rev-vdW-DF2//r2SCAN+rVV10 predicts that the reaction [C4H9S]* + LaCp3 → C5H5* + [C4H9S]La(C5H5)2 (LaCp3 = tris(cyclopentadienyl)lanthanum) at a full inhibitor layer of butanethiol (bound by BuSH → C4H9S* + ½ H2; 6.1 per nm²) on clean (110) facet of W (slab cell with a surface area of 1.48 nm²) (remark: not checked against measurements; an inhibitor lifts off the surface, over an unknown barrier; from a constrained structure, not a true saddle) has a transition-state energy (relative to the separated reactants) of 7.41 eV and an activation barrier (from the adsorbed state) of 7.95 eV.
optB88-vdW//r2SCAN+rVV10 gives the reaction [C8H18O3P]H* + HfCp(NMe2)3 → [C8H18O3P]Hf(C5H5)(NMe2)2* + HNMe2 (HfCp(NMe2)3 = (cyclopentadienyl)tris(dimethylamido)hafnium) at a full inhibitor layer of octylphosphonic acid (bound by OctPO3H2 → PC8H18O3* + ½ H2; 5.7 per nm²) on clean (0001) facet of Ru (slab cell with a surface area of 1.57 nm²) (remark: not checked against measurements; a lower path may exist; a structure isn't fully relaxed; an inhibitor lifts off the surface, over an unknown barrier; from a constrained structure, not a true saddle) a transition-state energy (relative to the separated reactants) of 11.27 eV and an activation barrier (from the adsorbed state) of 11.96 eV.
rev-vdW-DF2//r2SCAN+rVV10 gives tetrakis(dimethylamido)hafnium adsorbed on a full inhibitor layer of (dimethylamino)dimethyl(3,3,3-trifluoropropyl)silane (bound by SiMe2(C2H4CF3)(NMe2) + H* → SiC5H10F3* + C2H7N; 1.7 per nm²) on a-HfO2 (6.7 OH/nm²) (slab cell with a surface area of 1.19 nm²) (remark: not checked against measurements; one patch of a glass that a learned potential made) a molecular adsorption energy (negative if bound) of -0.65 eV.
transition-state theory on optB88-vdW//r2SCAN+rVV10 predicts that the reaction C12H28NSi* → CH2* + C11H26NSi* at a full inhibitor layer of (dimethylamino)dimethyl(octyl)silane (bound by SiMe2(nOct)(NMe2) → SiC12H28N* + ½ H2; 1.3 per nm²) on clean (111) facet of Cu (slab cell with a surface area of 1.48 nm²) (remark: r2SCAN+rVV10 missed its lab check on layers' densities and losses; counts from a higher form of the layer; faster ways of decomposing weren't searched; no saddle was found; the product can fall back, so it assumes a further step that takes 1 s; the products may lie far above their lowest places; with estimated vibrations) has a log10 of the net rate per site in s⁻¹, ignoring competing reactions (150 °C) of -19.0, a log10 of the net rate per site in s⁻¹, ignoring competing reactions (250 °C) of -15.4, a log10 of the net rate per site in s⁻¹, ignoring competing reactions (350 °C) of -12.9 and a log10 of the net rate per site in s⁻¹, ignoring competing reactions (450 °C) of -11.1.
transition-state theory on HSE06-D3(BJ)//r2SCAN+rVV10 predicts that the reaction [C4H9S]* + HfCl4 → Cl* + [C4H9S]HfCl3 at a full inhibitor layer of butanethiol (bound by BuSH + OH* → C4H9S* + H2O; 5.8 per nm²), less one molecule per cell, on OH-terminated hexagonal La2O3(0001) at a coverage of 10.0 OH nm⁻² (1.20 nm² supercell, gas pressure 10 Pa) (remark: not checked against measurements; from a constrained structure, not a true saddle; other bonds change too; the slab has a lower form; the surface has many forms, and lower ones may exist; the true top may be higher; with estimated vibrations) has a log10 of the rate constant of the reaction from the adsorbed state in s⁻¹ (250 °C) of 3.3.
HSE06-D3(BJ)//r2SCAN+rVV10 gives the reaction C4H7O2* + H2 → nPrCOOH + H* at a full inhibitor layer of butanoic acid (bound by nPrCOOH + OH* → C4H7O2* + H2O; 0.7 per nm²) on amorphous SiO2 with a methylated surface, used as a model of SiOCH, having 2.8 Si-CH3 and 1.4 OH per square nanometer (slab cell with a surface area of 1.45 nm²) (remark: r2SCAN+rVV10 missed its lab check on layers' densities and losses; one patch of a glass that a learned potential made; the slab may have a lower form) an activation barrier (from the adsorbed state) of 1.47 eV, a transition-state energy (relative to the separated reactants) of 1.34 eV, a reaction energy (from the separated reactants to the adsorbed products) of 0.47 eV, a reaction energy (from the separated reactants to the separated products) of 1.11 eV and a desorption energy of the gaseous product of 0.65 eV.
optB88-vdW//r2SCAN+rVV10 gives the reaction Ru(tmm)(CO)3 → Ru(tmm)(CO)2* + CO* (Ru(tmm)(CO)3 = tricarbonyl(trimethylenemethane)ruthenium) at a full inhibitor layer of diethyl sulfide (bound by Et2S → C2H5S* + C2H5*; 2.2 per nm²), less one molecule per cell, on pristine TiN(100) (slab cell with a surface area of 1.78 nm²) (remark: not checked against measurements; from a constrained structure, not a true saddle) a transition-state energy (relative to the separated reactants) of -0.56 eV, an activation barrier (from the adsorbed state) of 0.60 eV and a shift of the transition-state energy by the inhibitor (inhibited less uninhibited surface, each at its best site) of 0.01 eV.
optB88-vdW//r2SCAN+rVV10 gives the reaction MoCl5 → MoCl4* + Cl* at a full inhibitor layer of hexanethiol (bound by HexSH → C6H13S* + ½ H2; 5.9 per nm²) on bare Mo(110) (1.54 nm² cell) (remark: not checked against measurements; the inhibitors move aside, over an unknown barrier; the top may be a constrained point on the way into the layer) a transition-state energy (relative to the separated reactants) of 1.40 eV.
transition-state theory on r2SCAN+rVV10 gives the reaction Mo(NtBu)2(NMe2)* + H2 → MoH(NtBu)(NHtBu)(NMe2)* on β-Si3N4(0001) with 6.0 OH and 6.0 NH per nm², carrying the product of O-H* + Mo(NtBu)2(NMe2)2 → O-Mo(NtBu)2(NMe2)* + HNMe2 (1.50 nm² supercell, gas pressure 10 Pa) (remark: not checked against measurements; a lower path may exist; the precursor's own reaction is doubtful; the product can fall back, so it assumes a further step that takes 1 s; the slab has a lower form; with estimated vibrations) a log10 of the net rate per site in s⁻¹, ignoring competing reactions (150 °C) of -14.8, a log10 of the net rate per site in s⁻¹, ignoring competing reactions (250 °C) of -12.7, a log10 of the net rate per site in s⁻¹, ignoring competing reactions (350 °C) of -12.5 and a log10 of the net rate per site in s⁻¹, ignoring competing reactions (450 °C) of -12.4.
transition-state theory on rev-vdW-DF2//r2SCAN+rVV10 gives MoCl5 adsorbed on a full inhibitor layer of aniline (bound by aniline → aniline*; 0.9 per nm²) on amorphous Al2O3 with 7.2 F per nm² (1.11 nm² cell) (remark: not checked against measurements; one patch of a glass that a learned potential made; the slab has a lower form; with estimated vibrations) a log10 of the rate constant of molecular desorption in s⁻¹ (250 °C) of 11.7.
ωB97M-V//r2SCAN+rVV10 gives the reaction Si-H* + Ru(tmm)(CO)3 → Si-Ru(CO)3(tmm·H)* (Ru(tmm)(CO)3 = tricarbonyl(trimethylenemethane)ruthenium) on SiC (4H polytype, (0001) surface, one H bound to each top Si) (slab cell with a surface area of 0.98 nm²) (remark: not checked against measurements; on the hexagonally stacked one of this polytype's two terraces) a reaction energy (from the separated reactants to the adsorbed products) of -0.24 eV.
transition-state theory on HSE06-D3(BJ)//r2SCAN+rVV10 gives (tert-butyl)phosphine adsorbed on Cl-covered Si0.5Ge0.5(100)-(2×1) in which both atoms of every dimer carry one Cl each (1.22 nm² supercell, gas pressure 10 Pa) (remark: not checked against measurements; a lower, reacted state exists; one random arrangement of the alloy) a log10 of the equilibrium fractional coverage by the intact molecule, ignoring reactions (250 °C) of -9.9.
transition-state theory on rev-vdW-DF2//r2SCAN+rVV10 gives the reaction Ru(acac)2(CO)2 → Ru(acac)(CO)2* + acac* (Ru(acac)2(CO)2 = bis(acetylacetonato)dicarbonylruthenium) on OH-terminated wz-CoO(0001), 5.7 bridge-bonded OH per nm², a model for cobalt's native oxide (1.40 nm² supercell, gas pressure 10 Pa) (remark: this method missed its lab check on sticking probabilities; a lower path may exist; a lower, reacted state exists; the product can fall back, so it assumes a further step that takes 1 s; this method nearly closes the oxide's gap) a log10 of the net rate per site in s⁻¹, ignoring competing reactions (150 °C) of -10.2, a log10 of the net rate per site in s⁻¹, ignoring competing reactions (250 °C) of -8.9, a log10 of the net rate per site in s⁻¹, ignoring competing reactions (350 °C) of -8.6 and a log10 of the net rate per site in s⁻¹, ignoring competing reactions (450 °C) of -9.6.
optB88-vdW//r2SCAN+rVV10 predicts that an inhibitor layer of bis(dimethylamino)dimethylsilane (bound by SiMe2(NMe2)2 + H* → SiC4H12N* + C2H7N) on amorphous MoO3 slab with a surface OH density of 4.1 per nm², modeling the native oxide on molybdenum (slab cell with a surface area of 1.46 nm²) (remark: r2SCAN+rVV10 missed its lab check on layers' densities and losses; one patch of a glass that a learned potential made; this layer may not form) has a saturation coverage (until sites run out or further molecules gain over 0.7 eV less than the first) of 2.0 molecules per nm².